Compound	System	Method	Remark	Result
added boron atom in amorphous Ta4N5	mean over cells, without zero-point energy	r²SCAN	not checked against measurements; a most stable site has a host atom moved to another place, and a lower one may have been missed; a learned potential made the glass	solution energy at the most stable site (per atom, from α-rhombohedral B) -0.50 eV
added helium atom in amorphous MoN	in one cell, at the most stable site, with nearby atoms Mo 2.22, N 2.38, N 2.44, N 2.46, N 2.48, Mo 2.56 Å away, without zero-point energy	PBEsol on rescaled r2SCAN geometries	not checked against measurements; a learned potential made the glass	solution energy at the most stable site (per atom, from He gas) 0.68 eV
added argon atom in amorphous Ti37Al27C36	mean over cells, without zero-point energy	RPBE on rescaled r2SCAN geometries	not checked against measurements; a site's energy may be too low, if the glass itself settled; a most stable site has a host atom moved to another place, and a lower one may have been missed; the glass itself settled at a site, which makes this unsure; a learned potential made the glass	solution energy at the most stable site (per atom, from Ar gas) 3.89 eV
added chlorine atom in amorphous Ta50N32O18	mean over cells, without zero-point energy	PBEsol on rescaled r2SCAN geometries	not checked against measurements; a cell of the glass isn't fully settled; a most stable site has a host atom moved to another place, and a lower one may have been missed; a learned potential made the glass	solution energy at the most stable site (per atom, from Cl2 gas) -1.82 eV
added chlorine atom in amorphous Ir45Ta55	mean over cells, without zero-point energy	r²SCAN	not checked against measurements; the glass itself settled at a site, which makes this unsure; a most stable site has a host atom moved to another place, and a lower one may have been missed; a site's energy may be too low, if the glass itself settled; a learned potential made the glass	solution energy at the most stable site (per atom, from Cl2 gas) 0.73 eV
added fluorine atom in amorphous Cu50Ta50	in one cell, at the most stable site, with nearby atoms Ta 2.14, Ta 2.17, Ta 2.24, Ta 2.53 Å away, without zero-point energy	PBEsol on rescaled r2SCAN geometries	not checked against measurements; a learned potential made the glass	solution energy at the most stable site (per atom, from F2 gas) -2.03 eV
added oxygen atom in amorphous Ti47N33O20	in one cell, at the most stable site, with nearby atoms Ti 1.97, Ti 1.98, Ti 2.08, Ti 2.19 Å away, without zero-point energy	PBEsol on rescaled r2SCAN geometries	not checked against measurements; the glass itself settled at a site, which makes this unsure; a most stable site has a host atom moved to another place, and a lower one may have been missed; a learned potential made the glass	solution energy at the most stable site (per atom, from triplet O2 gas) -5.05 eV
added sulfur atom in amorphous Ti42Si8N50	in one cell, at the most stable site, with nearby atoms Si 2.19, Ti 2.31, Ti 2.56 Å away, without zero-point energy	r²SCAN	not checked against measurements; a cell of the glass isn't fully settled; a most stable site has a host atom moved to another place, and a lower one may have been missed; a learned potential made the glass	solution energy at the most stable site (per atom, from triplet S2 gas) -2.66 eV
added carbon atom in amorphous Ta75Si25	in one cell, at the most stable site, with nearby atoms Ta 2.15, Ta 2.16, Ta 2.16, Ta 2.18, Ta 2.23, Ta 2.30 Å away, without zero-point energy	RPBE on rescaled r2SCAN geometries	not checked against measurements; a learned potential made the glass	solution energy at the most stable site (per atom, from diamond) -1.72 eV
added argon atom in amorphous Ta4N5	in one cell, at the most stable site, with nearby atoms N 2.53, N 2.57, Ta 2.58, N 2.69, N 2.70, N 2.77, N 2.86, Ta 3.00, Ta 3.05, Ta 3.12 Å away, without zero-point energy	r²SCAN	not checked against measurements; a learned potential made the glass	solution energy at the most stable site (per atom, from Ar gas) 3.38 eV
added helium atom in amorphous Ta4N5	in one cell, at the most stable site, with nearby atoms N 2.44, N 2.44, N 2.47, N 2.49, N 2.51, N 2.51, Ta 2.59, Ta 2.71, Ta 2.76, Ta 3.08, Ta 3.18 Å away, without zero-point energy	PBEsol on rescaled r2SCAN geometries	not checked against measurements; a learned potential made the glass	solution energy at the most stable site (per atom, from He gas) 0.60 eV
added fluorine atom in amorphous Ta75Si25	mean over cells, without zero-point energy	RPBE on rescaled r2SCAN geometries	not checked against measurements; a most stable site has a host atom moved to another place, and a lower one may have been missed; a learned potential made the glass	solution energy at the most stable site (per atom, from F2 gas) -1.80 eV